{"formula": "HfZrS₂TeSe", "sg": "Pm", "case": "superlattice period 2 + 2", "xc": "PBE+D3(BJ)", "volume [Å^3/atom]": 24.6}
{"formula": "GaSe", "case": "2D slab, parallel bilayer, Se-on-Ga stacking", "xc": "HSE06", "calculated band gap [eV]": 2.47}
{"formula": "Cd₃ZnS₂Se₂", "sg": "Pm", "xc": "WC", "volume [Å^3/atom]": 25.4}
{"formula": "Cd₃HgSe₂Te₂", "sg": "P3m1", "xc": "PET-MAD-S 1.6 (machine-learned potential)", "volume [Å^3/atom]": 32.2}
{"formula": "In₂AlGaO₆", "sg": "R3", "case": "superlattice period 2 + 2", "xc": "SevenNet-l3i5 (machine-learned potential)", "volume [Å^3/atom]": 11.0}
{"formula": "Ge₂STe", "sg": "Cm", "xc": "LDA", "CBM effective mass [m₀]": 0.18}
{"formula": "CrMo", "sg": "Cmmm", "case": "superlattice period 1 + 1", "xc": "r2SCAN", "density of electronic states g(E) within roughly 0.4 eV on either side of the Fermi level [states/eV per atom]": 0.725, "orientationally averaged unscreened plasma frequency [eV]": 7.439, "ρ_0λ averaged over transport directions [10⁻¹⁶ Ω m²]": 6.152}
{"formula": "Al4N2PAs", "sg": "Pm", "xc": "MACE-MPA-0 (machine-learned potential)", "volume [Å^3/atom]": 15.6}
{"formula": "FeCoPt₄Ni₂", "sg": "Pmmm", "case": "superlattice period 2 + 2", "xc": "PBEsol", "avg. distance from Co to its 12 NNs [angstrom]": 2.635}
{"formula": "NbSSe", "case": "2D slab, bilayer, 180° twist, Se on top of S", "xc": "PBE+D3(BJ)", "cell parameter a [angstrom]": 3.365, "average nearest-neighbor distance ⟨d_NN⟩ [angstrom]": 2.508, "vertical distance between the top and bottom atoms [angstrom]": 9.817, "spacing d between monolayer centers in the bilayer [angstrom]": 6.571}
{"formula": "RbKNb₂O₆", "sg": "Pma2", "case": "superlattice period 2 + 2", "xc": "PBE", "E_form [eV atom⁻¹]": -2.52}
{"formula": "Fe4Co2AgAu", "sg": "Pmmm", "case": "1 + 1 superlattice", "xc": "PBEsol", "net spin moment [Bohr magnetons per atom]": 1.76}
{"formula": "VS2", "case": "sheet", "xc": "LDA", "density of electronic states g(E) within roughly 0.2 eV on either side of the Fermi level [states/eV per atom]": 0.908, "maximum local spin moment [μ_B]": 0.006}
{"formula": "HfSeS", "sg": "P3m1", "case": "superlattice period 1 + 1", "xc": "PET-OMAD-S+D3(BJ) (machine-learned potential)", "K_0 [GPa]": 45}
{"formula": "CoPtNi₂Cu₂", "sg": "P3m1", "case": "superlattice period 1 + 1", "xc": "r2SCAN+rVV10", "net spin moment [Bohr magnetons per atom]": 0.54}
{"formula": "AlGaP2", "sg": "P-4m2", "case": "3 + 3 superlattice", "xc": "MACE-MPA-0+D3(BJ) (machine-learned potential)", "volume [Å^3/atom]": 20.2}
{"formula": "NiRuSi₄", "sg": "P4/nmm", "case": "superlattice period 2 + 2", "xc": "PBEsol", "mass density [g/cm^3]": 5.428, "average nearest-neighbor distance ⟨d_NN⟩ [angstrom]": 2.368, "cell parameter a [angstrom]": 3.818, "cell parameter along the c axis [angstrom]": 11.42, "avg. distance from Ni to its 8 NNs [angstrom]": 2.334, "avg. distance from Ru to its 8 NNs [angstrom]": 2.436}
{"formula": "L10 NiPd", "sg": "P4/mmm", "case": "1 + 1 superlattice", "xc": "MEAM (force field)", "volume [Å^3/atom]": 13.1}
{"formula": "CdBr₂", "case": "2D slab, bilayer, parallel stacking, Br above subsurface Br", "xc": "HSE06", "calculated band gap [eV]": 4.26}
{"formula": "Ti2TaNbCu2Ru2", "sg": "Pmm2", "case": "2 + 2 superlattice", "xc": "r2SCAN", "volume [Å^3/atom]": 14.9}
{"formula": "Sn₂GeSi", "sg": "P-4m2", "xc": "PBEsol", "E_form [eV atom⁻¹]": 0.08}
{"formula": "InGa₃P₄", "sg": "Pmm2", "xc": "PET-OMAD-S (machine-learned potential)", "volume [Å^3/atom]": 21.3}
{"formula": "La₂ScAlO₆", "sg": "P4/mmm", "case": "superlattice period 2 + 2", "xc": "r2SCAN", "CBM effective mass [m₀]": 0.65}
{"formula": "WMo₃", "sg": "P4/mmm", "xc": "PBE", "E_form [eV atom⁻¹]": -0.01}